DFT results

rVV10 run on CO2 (P42/mnm), started as P41212 finished: energy per atom referenced to the Pa-3 structure = 7.15 meV atom⁻¹